{"compound": "InGaZnO4 in a low-density amorphous state at 5.24 g/cm³", "system": "Zn atom (with a share of the trapped electrons; neighbours O at 2.01, 2.18 and 2.45 Å; nearest metal Ga at 2.50 Å; 1.44 Å from the defect) at an O vacancy (charge 0; the missing O was bonded to 2 Ga and 1 Zn; nearest metals Zn at 1.4 Å, Ga at 1.7 Å, Ga at 2.8 Å, Ga at 3.6 Å and In at 3.7 Å)", "method": "HSE06 on r2SCAN geometries", "remark": "such values missed their lab check; a learned potential made the glass", "⁶⁷Zn quadrupolar coupling constant C_Q [MHz]": -31.0, "electric field gradient asymmetry parameter": 0.80}
{"compound": "amorphous In-Zn oxide (In:Zn = 1:5)", "system": "Zn atom (bonded to 4 O at 1.96 to 2.12 Å), defect-free, quenched sample 1", "method": "LAK on r2SCAN geometries", "remark": "such values missed their lab check; a learned potential made the glass", "⁶⁷Zn quadrupolar coupling constant C_Q [MHz]": -15.9}
{"compound": "In-Zn-O in the amorphous phase (In:Zn at. ratio 1:3)", "system": "Zn atom (bonded to 3 O; 2.12 Å from the defect) at an O vacancy (charge 0; the missing O was bonded to 2 In and 2 Zn; nearest metals In at 1.4 Å, Zn at 2.1 Å, In at 2.7 Å, Zn at 3.2 Å and Zn at 3.3 Å)", "method": "r²SCAN", "remark": "such values missed their lab check; a learned potential made the glass; includes a lasting rearrangement of the glass", "⁶⁷Zn quadrupolar coupling constant C_Q [MHz]": -15.0, "electric field gradient asymmetry parameter": 0.04}
{"compound": "a-InGaZnO (In:Ga:Zn = 1:2:1)", "system": "Zn atom (neighbours O at 1.92, 1.94 and 2.01 Å; H at 1.67 Å; nearest metal Zn at 2.98 Å; 1.67 Å from the defect) at interstitial H (charge -1; as H on metal; nearest metals Zn at 1.7 Å, Ga at 1.9 Å, Zn at 2.6 Å, Ga at 2.9 Å and In at 3.0 Å)", "method": "LAK on r2SCAN geometries", "remark": "such values missed their lab check; a learned potential made the glass; usually not the lowest form at this charge; includes a lasting rearrangement of the glass; the sign means little, as η is near 1", "⁶⁷Zn quadrupolar coupling constant C_Q [MHz]": 18.9, "electric field gradient asymmetry parameter": 0.89}